{"formula": "gas-phase dissociation EtCOOH⁺ → CH3CH2CO2 + H⁺", "case": "parent molecule: propionic acid", "xc": "ωB97M-V//ωB97X-D3(BJ)", "remark": "not checked against measurements", "ΔE of dissociation at 0 K [eV]": 7.89}
{"formula": "unimolecular decomposition CrBr₄⁻ → Br + CrBr₃⁻ in vacuum", "xc": "ωB97M-V//ωB97X-D3(BJ)", "remark": "not checked against measurements; unsure, as CCSD(T) disagrees", "ΔE of dissociation at 0 K [eV]": 1.93}
{"formula": "the gas-phase dissociation PHF⁺ → PF + H⁺", "xc": "ωB97M-V//ωB97X-D3(BJ)", "remark": "not checked against measurements", "ΔE of dissociation at 0 K [eV]": 7.33}
{"formula": "the gas-phase dissociation MnOF⁻ → MnF⁻ + O", "xc": "ωB97M-V//ωB97X-D3(BJ)", "remark": "not checked against measurements", "ΔE of dissociation at 0 K [eV]": 4.96}
{"formula": "gas-phase fragmentation of SiH(OH)₃⁺ to H⁺ and neutral Si(OH)₃", "xc": "ωB97M-V//ωB97X-D3(BJ)", "remark": "not checked against measurements", "ΔE of dissociation at 0 K [eV]": 6.98}
{"formula": "gas-phase dissociation InMe2(OH)⁺ → InMe2⁺ + OH", "xc": "ωB97M-V//ωB97X-D3(BJ)", "remark": "not checked against measurements", "ΔE of dissociation at 0 K [eV]": 1.14}
{"formula": "gas-phase dissociation RuCpEt(CO)⁻ (rearranged) → RuCpEt⁻ + CO", "xc": "ωB97M-V//ωB97X-D3(BJ)", "remark": "not checked against measurements; far from the other functionals", "ΔE of dissociation at 0 K [eV]": 2.33}
{"formula": "the gas-phase dissociation CClBrI2⁻ → CBrI2 + Cl⁻", "xc": "ωB97M-V//ωB97X-D3(BJ)", "remark": "not checked against measurements", "ΔE of dissociation at 0 K [eV]": 1.13}
{"formula": "gas-phase dissociation (SiMe2OMe)2O⁺ (rearranged) → CH3OSi(CH3)OSi(CH3)2OCH3 + CH3⁺", "case": "parent molecule: 1,3-dimethoxytetramethyldisiloxane", "xc": "ωB97M-V//ωB97X-D3(BJ)", "remark": "not checked against measurements", "ΔE of dissociation at 0 K [eV]": 5.36}
{"formula": "the gas-phase dissociation AlMe2(NMe2)⁻ → AlMe2 + NMe2⁻", "xc": "ωB97M-V//ωB97X-D3(BJ)", "remark": "not checked against measurements; the ion is at best metastable", "ΔE of dissociation at 0 K [eV]": 3.35}
{"formula": "gas-phase dissociation SnH2(OMe)⁺ → SnH(OMe)⁺ + H", "xc": "ωB97M-V//ωB97X-D3(BJ)", "remark": "not checked against measurements", "ΔE of dissociation at 0 K [eV]": 2.77}
{"formula": "the gas-phase dissociation CH2Cl2⁻ (in loosely held pieces) → CH2Cl + Cl⁻", "xc": "ωB97M-V//ωB97X-D3(BJ)", "remark": "not checked against measurements", "ΔE of dissociation at 0 K [eV]": 0.37}
{"formula": "loss of OH⁺ from gaseous As(OH)₃⁺ to leave neutral As(OH)₂", "xc": "ωB97M-V//ωB97X-D3(BJ)", "remark": "not checked against measurements", "ΔE of dissociation at 0 K [eV]": 7.06}
{"formula": "the gas-phase dissociation RhCp(py)⁻ (rearranged) → Rh(py)⁻ (rearranged) + Cp", "case": "py: pyridine", "xc": "ωB97M-V//ωB97X-D3(BJ)", "remark": "not checked against measurements", "ΔE of dissociation at 0 K [eV]": 3.71}
{"formula": "gas-phase dissociation tBuBr⁻ (in loosely held pieces) → CH3CBr(CH2)CH3 + H⁻", "case": "parent molecule: tert-butyl bromide", "xc": "ωB97M-V//ωB97X-D3(BJ)", "remark": "not checked against measurements", "ΔE of dissociation at 0 K [eV]": 4.08}
{"formula": "gas-phase dissociation Co(tBu-dad)⁺ → Co + tBu-dad⁺", "case": "tBu-dad: 1,4-di-tert-butyl-1,4-diazabutadiene", "xc": "ωB97M-V//ωB97X-D3(BJ)", "remark": "not checked against measurements", "ΔE of dissociation at 0 K [eV]": 5.23}